1. hydroxyl-covered monoclinic HfO<sub>2</sub>(-111) with OH densities of 2.3 nm⁻² (terminal) and 2.3 nm⁻² (bridging), surface Hf atom (bonded to 6 O, and to Br of the adsorbate; 1.5 Å below the adsorbate-free surface's top heavy atom) beside the adsorbed product of the step O-HfBr3* + H2O → O-HfBr2(OH)* + HBr (earlier: HfBr4 binds at O-H and loses Br as HBr), 0.76 nm⁻² coverage: r²SCAN ΔSCF on r²SCAN+rVV10 geometries (remark: its lab check passed, but had no case like this; its calibration, in a metal, may not carry over; the product may have lower forms; less sure for a transition metal in a compound) Hf 4f7/2 XPS binding energy referred to the vacuum level of the surface before adsorption and calibrated to a single measured peak 21.84 eV
2. hydroxylated α-Al2O3(0001), with 15.3 bridging OH per nm², Hf atom (in C6H16HfN2; bonded to 2 N, and to 3 O of the surface) of the adsorbed product of the step O-H* + O-Hf(NEtMe)3* → (O)2Hf(NEtMe)2* + HNEtMe (earlier: Hf(NEtMe)4 binds at O-H and loses NEtMe as HNEtMe), coverage 0.73 per nm²: r²SCAN ΔSCF on r²SCAN+rVV10 geometries (remark: its lab check passed, but had no case like this; its calibration, in a metal, may not carry over; the product may have lower forms; less sure for a transition metal in a compound) Hf 4f7/2 XPS binding energy referred to the vacuum level of the surface before adsorption and calibrated to a single measured peak 19.74 eV
3. dried amorphous SiO2, with strained, exposed Si and 1.4 free OH per nm², Hf atom (in C6H16HfN2; bonded to 2 N, and to 3 O of the surface) of reacted Hf(NEtMe)4 (split into C6H16HfN2 (on O and Si) and 2 × C3H8N (on Si)), coverage 0.69 per nm²: HSE06 ΔSCF on r²SCAN+rVV10 geometries (remark: its lab check passed, but had no case like this; one small patch, and a learned potential made the glass; the surface is metastable, as it has a lower form; its calibration, in a metal, may not carry over; other products may be lower; less sure for a transition metal in a compound) Hf 4f7/2 XPS binding energy referred to the vacuum level of the surface before adsorption and calibrated to a single measured peak 21.36 eV
4. gaseous methoxo(methyl)bis(methylcyclopentadienyl)hafnium (Hf(MeCp)2Me(OMe)), Hf atom (bonded to O and 11 C), in the isolated-molecule limit: RPBE ΔSCF on r²SCAN+rVV10 geometries (remark: its lab check passed, but lacked some of these elements; its calibration, in a metal, may not carry over; less sure for a transition metal in a compound) hafnium 4f7/2 ionisation energy referred to the vacuum level and calibrated against one measured line 20.62 eV
5. bare Si(100) slab with p(2×2) dimer buckling, Hf atom (bonded to 3 N and 5 C, and to Si of the surface) of intact adsorbed HfCp(NMe2)3, 0.85 nm⁻² coverage: HSE06 ΔSCF on r²SCAN+rVV10 geometries (remark: its lab check passed, but had no case like this; partly dissociated, with a bond stretched by over 18%; its calibration, in a metal, may not carry over; less sure, as electrons probably drifted into a level that the hole pulls down; less sure for a transition metal in a compound) Hf 4f7/2 XPS binding energy referred to the vacuum level of the surface before adsorption and calibrated to a single measured peak 21.56 eV